Calculated properties

- 4H-CSi, Ti–Si defect pair (Ti_Si–Si_C), 4H host, defect with charge +1 and trigonal C3v symmetry: HSE06 at r²SCAN's lattice average Si–Si bond length over 3 bonds to the defect Si 2.192 angstrom